First-principles data

Si-terminated C54-TiSi₂(111) surface with one Si atom at 3.1 Å depth replaced by Mo, crystal axes a, b, c in order of increasing length | rev-vdW-DF2 (remark: this method missed its lab check on pure metals; the clean surface is partly reconstructed) | substitution energy (Mo taken from solid Mo, Si returned to solid Si) 1.13 eV | segregation energy (from the like site 4.4 Å deep, negative if this site is favored) -0.51 eV
SiO₂ layer on the (111) surface of silicon, O atom (bonded to 1 H at 0.97 Å and 2 Si at 1.75 to 1.86 Å; bonded to the added H; 1.0 Å into the amorphous SiO2 from the interface) at interstitial H (charge +1; 1.2 Å into the amorphous SiO2 from the interface) in a stack | HSE06 ΔSCF (remark: atoms' shifts narrowly missed their lab check; one small model of the interface; a lower structure may be missing) | core-level O 1s binding-energy shift (relative to the same atom without the defect) 3.52 eV
amorphous-phase Rh₃₅Al₆₅, from a melt-quench simulation | r2SCAN on PBEsol geometries (remark: a learned potential made the glass) | rough share of the projected density of states at the Fermi level (on Rh) 82 % | rough share of the projected density of states at the Fermi level (on Al) 18 %
a-InGaZnO₄ model prepared by cooling at 270 K/ps, H atom (neighbours Zn at 1.69 Å (which has 3 O), In at 1.92 Å (5 O); nearest O at 2.84 and 2.90 Å) at an O vacancy holding one H (charge +1; as H on metal; the missing O was bonded to 1 In, 1 Ga and 2 Zn; nearest metals Zn at 1.6 Å, In at 2.2 Å, Zn at 2.6 Å, Ga at 3.1 Å and In at 3.4 Å) | r²SCAN (remark: such values missed their lab check, which had only other elements; a learned potential made the glass; includes a lasting rearrangement of the glass) | quadrupole coupling C_Q of ²H 0.058 MHz | field-gradient asymmetry η 0.25